Calculated properties

Task: estimate the LC-ωPBE-D3(BJ)/SMD//B3LYP-D4 with no outer waters result for the aqueous conversion of [Sn(C2H3O2)2(H2O)2] (distorted seesaw, singlet, ligand bound by 2 carboxyl O) to [Sn(C2H3O2)2] (pyramidal, with the ion at the apex, singlet, ligand bound by 4 carboxyl O) (balanced by liquid water; ligand, in any protonation state: acetate) (remark: not checked against measurements).
Answer: standard Gibbs energy change at 25 °C -17.6 kJ/mol

Q: What does r2SCAN molecular dynamics give for a PKA on the O sublattice of InGaZnO4 (layered, Ga/Zn-ordered structure, axes b < a < c, bonded to 2 Ga and 2 Zn, 182-atom cell at 0 K, kicked along [0.08 1 0.03], 40° from pointing at a bonded neighbour, on a line that passes 0.6 Å from the O atom 3.2 Å ahead, one trajectory after a recoil of 17.2 eV) (remark: may be off, as a trajectory didn't conserve energy well)?
A: The kinetic energy of the struck atom (at 312.66 fs) is 0.23 eV and the kinetic energy of the struck atom (at 470.16 fs) is 0.04 eV.

Q: What does r2SCAN+rVV10 give for a freestanding (001)-oriented Hf0.5Zr0.5O2 thin film 6 cation layers thick, cut from the ferroelectric orthorhombic Pca2_1 phase (polar axis c, Hf and Zr in alternate planes, 1×2 cell, with 2 × (OH⁻ added on the positive face and H⁺ added on the negative face), doped with 1 Sr for Hf and 1 O vacancy per 53 Å² cell, dopants in the outermost cation layer at the polarization's negative face) (remark: not checked against measurements)?
A: The mean change on doping in the bond vectors of cation layer 1 (counted from the polarization's positive face) is 0.00 Å, the mean change on doping in the bond vectors of cation layer 2 (counted from the polarization's positive face) is 0.01 Å, the mean change on doping in the bond vectors of cation layer 3 (counted from the polarization's positive face) is 0.02 Å, the mean change on doping in the bond vectors of cation layer 4 (counted from the polarization's positive face) is 0.06 Å, the mean change on doping in the bond vectors of cation layer 5 (counted from the polarization's positive face) is 0.28 Å and the mean change on doping in the bond vectors of cation layer 6 (counted from the polarization's positive face) is 0.64 Å.

Q: What does r2SCAN molecular dynamics give for one impact of a neutral 50 eV Ar atom on amorphous SiO2 with 2.1 OSiMe3 and 2.1 OH per nm² (incident along the normal, aimed at a point 0.1 Å from the highest Si atom, on a line that passes 1.55 Å from H 1.8 Å above the top and 1.67 Å from H 1.9 Å above the top, slab at 0 K) (remark: not checked against measurements; one trajectory, not a mean; a learned potential made the glass)?
A: The exit angle of the reflected Ar (from the normal) is 36 degrees and the scattering angle of the reflected Ar (from its incident direction) is 144 degrees.

Q: What does rev-vdW-DF2//r2SCAN+rVV10 give for the etch step (*Cl)2(*O)2(*OH)InCl → the surface without it + InCl3(g) (InCl3 leaving; once the site has reacted with 3 HCl) on adsorbate-free bixbyite In2O3(111) (1.78 nm² cell) (remark: not checked against measurements; a higher saddle may lie on the way; it's only for a move to another site; other bonds change too; the saddle covers only part of the step; the saddle may be that of another motion)?
A: The activation barrier (from an intermediate) is 0.79 eV, the reverse barrier (from the adsorbed products) is 0.81 eV and the overall barrier (largest rise from any state to a later one, desorption included) is 2.34 eV.

Task: estimate the HSE06-D3(BJ)//r2SCAN+rVV10 with a ωB97M-V cluster correction result for the reaction I* + H* → HI(g) (recombinative desorption) at two top atoms that face each other across a trough (Ge-I and Sn-H) on otherwise H-terminated Ge(110) (1.36 nm² cell) (remark: r2SCAN+rVV10 missed its lab check on barriers; no saddle was found).
Answer: activation barrier 2.83 eV

Q: What does ωB97M-V/C-PCM//B3LYP-D4 with no outer waters give for the reaction [Cr(H2PO4)(H2O)5]²⁺ + H2PO4⁻ ⇌ [Cr(H2PO4)2(H2O)4]⁺ + H2O in aqueous solution (ligand, in any protonation state: phosphate) (remark: the same calculation in ωB97M-V/SMD missed its lab check)?
A: The log10 of the binding constant at 25 °C is 18.0.

Q: What does rev-vdW-DF2 give for the band of the antisymmetric deformation of SiH3 bonded to O (mixed with the O-Si stretch of SiH3 bonded to O; 2 modes per cell) at the reacting site after the step O-H* + SiH3(NSi2H6) → O-SiH3* + disilazane on hydroxylated α-Al2O3(0001) with a bridging OH density of 15.3 nm⁻² (1.4 nm² cell) (remark: such values missed their lab check in r2SCAN+rVV10; the product may have lower forms)?
A: The harmonic wavenumber (intensity-weighted mean) is 922 cm-1.

Q: What does r2SCAN give for ZnTe (F-43m) with Al on 6.25% of the Zn sites (1.1×10²¹ cm⁻³) (periodic array of neutral dopants, at the undoped r2SCAN+rVV10 lattice) (remark: not checked against measurements)?
A: The change from spin-orbit coupling in the Fermi level's depth in the band (undoped host with as many electrons in rigid bands) is -0.004 eV.

Q: What does r2SCAN give for a Zn atom (with a share of the trapped electrons; neighbours O at 1.95 and 2.00 Å; nearest metal Zn at 2.37 Å; 4.43 Å from the defect) at interstitial H (charge -1; as a hydroxyl; nearest metals Zn at 2.4 Å, Zn at 2.5 Å, Zn at 2.7 Å, Zn at 2.8 Å and Zn at 2.8 Å) in amorphous In-Zn oxide (In:Zn = 1:5) (remark: such values missed their lab check; a learned potential made the glass; it may ionize in a larger cell; metals trap two of the electrons, and in HSE06 such forms are almost never as stable as charge +1)?
A: The quadrupole coupling C_Q of ⁶⁷Zn is 41.5 MHz and the field-gradient asymmetry η is 0.38.

Task: estimate the r2SCAN result for the recoil ejection of GeH2SiF3 from the surface of Si0.5Ge0.5(100)-(2×1), with one H on each dimer atom, then modified (added HF: 4.9 per nm²) (kick along the outward normal to the group GeH2SiF3 as a whole, which has 1 Ge-Si bond to the surface and whose Ge lies 1.66 Å below the highest atom, 1.22 nm² cell at 0 K) (remark: Bader's method divides the host's own bonds unreliably).
Answer: Bader charge of the kicked Ge (before the kick) 0.42 e and mean Bader charge of the Si bonded to it (before the kick) 0.22 e

Task: estimate the r2SCAN+rVV10 result for a single adatom of Nb on a one-layer-thick WS2 sheet.
Answer: distance to the nearest S atom (at the easiest hop's saddle) 2.45 Å, height above the clean surface's outermost atom (at the easiest hop's saddle) 1.88 Å, Bader charge (at the easiest hop's saddle) 0.68 e and magnitude of its Hirshfeld spin moment (at the easiest hop's saddle) 3.65 μB